Calculated properties

adsorbate-free Co(0001), surface Co atom (bonded to 9 Co, and to 2 C of the adsorbate; 0.1 Å above the adsorbate-free surface's top heavy atom; one of 2 alike) beside reacted thiophene (rearranged), adsorbed at an areal density of 1.19/nm² / r2SCAN ΔSCF on r2SCAN+rVV10 geometries (remark: its lab check passed, but had no case like this; other products may be lower; about the mean of a spin-split line) / core-level Co 2p3/2 binding-energy shift (relative to the substrate's own line): -0.01 eV / initial-state part of the Co 2p3/2 shift (relative to the substrate's own line): -0.09 eV / final-state (screening) part of the Co 2p3/2 shift (relative to the substrate's own line): 0.08 eV